Compound & System & Theory & Remark & Result \\
\hline
clean silicon (001) 2×1 surface under an equibiaxial in-plane strain of −3.0% & reaction SiH3CH3(g) → SiH2CH3* + H* (dissociative adsorption) at the two atoms of one dimer (bare Si and bare Si), surface cell area 2.22 nm² & r2SCAN+rVV10 & this method missed its lab check on barriers & forward reaction barrier from the adsorbed state 0.32 eV; saddle-point energy relative to the separated reactants -0.26 eV; reverse activation energy 2.04 eV \\
SiO2(101) surface (α-cristobalite) bearing 4.9 OH/nm² as single silanols & reaction O-WF5* + NH3 → O-WF4(NH2)* + HF (co-reactant's ligand exchange; following O-H* + WF6 → O-WF5* + HF; the grafted W is bonded to one O of the surface), surface cell area 1.63 nm² & ωB97M-V//r2SCAN+rVV10 & r2SCAN+rVV10 missed its lab check on barriers; a higher saddle may lie on the way; a lower path may exist & forward reaction barrier from the adsorbed state 1.23 eV; saddle-point energy relative to the separated reactants 0.42 eV; ΔE‡_rev (referenced to an intermediate) 0.51 eV \\
amorphous HfO2 surface with 6.7 F atoms per nm² & reaction BuSH → SBu* + H* (by S-H scission; BuSH = butanethiol), 1.19 nm² surface unit cell & r2SCAN+rVV10 & this method missed its lab check on barriers; includes a rearrangement of the surface; one patch of a glass that a learned potential made; the slab has a lower form & transition-state energy relative to the adsorbed state 0.85 eV \\
clean Si(001)-2×1 capped by two atomic layers of Ge & reaction SiH2Cl2(g) → SiH2Cl* + Cl* (dissociative adsorption; the two halves go to facing atoms of two dimer rows) at whichever two nearby dimer atoms give the lowest path (bare Ge and bare Ge), surface cell area 2.36 nm² & r2SCAN+rVV10 & this method missed its lab check on barriers; no saddle was found; the barrier from the intact adsorbed state is unknown & activation barrier relative to the start of the reaction pathway 0.00 eV \\
amorphous Al2O3 surface with an OH density of 7.2 nm⁻² & reaction O-H* + Mo(NtBu)2(NMe2)2 → O-Mo(NtBu)2(NMe2)* + HNMe2 (Mo(NtBu)2(NMe2)2 = bis(tert-butylimido)bis(dimethylamido)molybdenum) at a full inhibitor layer of ethanol (bound by EtOH + OH* → C2H5O* + H2O; 5.4 per nm²), 1.11 nm² surface unit cell & rev-vdW-DF2//r2SCAN+rVV10 & not checked against measurements; a surface atom is drawn up, over an unknown barrier; an unconfirmed saddle; crowded by its periodic images; one patch of a glass that a learned potential made; the slab has a lower form & transition-state energy relative to the adsorbed state 2.80 eV \\